Simulation summary

Crystal & Space group & Case & Method & Remark & Substitution energy [eV] \\
\hline
Zr$_4$RuN$_2$ & Cmcm & Hf at the Zr position (next to 2 N and 2 Ru), 1 in 16 & PBEsol & doubtful: it relaxed to a cell whose proportions differ from the given one's by over 8% & -0.01 \\
YRh4Si2 & P42/mnm & Al substituting for Si, 1 in 8 & PBEsol & - & 0.85 \\
Mg$_3$Cd$_4$S$_6$Se & Cm & Ga at the Cd position (site 1 of 4), 1 in 8 & r2SCAN+rVV10 & - & 1.24 \\
Pd7SnGe2 & Fmmm & Pt substituting for Pd (11-fold site), 1 in 21 & PET-OMAD-S (machine-learned potential) & - & 0.11 \\
MgBi$_2$F$_{12}$ & P$\bar{1}$ & Cl at the F position (site 4 of 6), 1 in 24 & rVV10 & - & 2.19 \\
HfZr2NbN4 & P4/mmm & Ti substituting for Zr, 1 in 8 & TM & doubtful: it includes the strain energy of another functional's geometry & 0.23 \\
La2PdCu3Al4 & C222 & Ag substituting for Cu (4-fold site), 1 in 9 & PBEsol & - & -0.08 \\
Sc$_3$Ni$_7$P$_4$ & C2/m & Cu at the Ni position (site 2 of 4), 1 in 14 & r²SCAN & - & 0.51 \\
ordered Cd$_{0.8}$Hg$_{0.2}$Se$_{0.2}$Te$_{0.8}$ & Cm & Zn at the Cd position (site 4 of 4), 1 in 12 & LDA & doubtful: it includes the strain energy of another functional's geometry & -0.10 \\
ordered Hf$_{0.5}$Zr$_{0.5}$Ga & Cc & Pb at the Ga position (next to 2 Ga, 3 Hf and 4 Zr), 1 in 16 & BEEF-vdW & doubtful: it includes the strain energy of another functional's geometry & 1.65 \\
Pb3CdS4 & Imm2 & Ag substituting for Pb (5-fold site), 1 in 9 & r2SCAN+rVV10 & - & 1.56 \\
K3B6O10Br & R3m & Sr substituting for K, 1 in 6 & r²SCAN & - & 0.65 \\
α-SnO & P4/nmm & Ag substituting for Sn, 1 in 16 & LDA & doubtful: it includes the strain energy of another functional's geometry & 2.28 \\
NbSe$_2$ & P6$_3$/mmc & As at the Nb position (site 1 of 2), 1 in 12 & MACE-MPA-0 (machine-learned potential) & doubtful: it includes the strain energy of another functional's geometry & 3.11 \\
BaWO$_4$ & C2/c & Ge at the O position, 1 in 16 & r²SCAN & - & 7.50 \\
HfTiNiSi$_2$ & I$\bar{4}$m2 & Sc at the Hf position, 1 in 5 & PET-OMAD-S+D3(BJ) (machine-learned potential) & - & -0.32 \\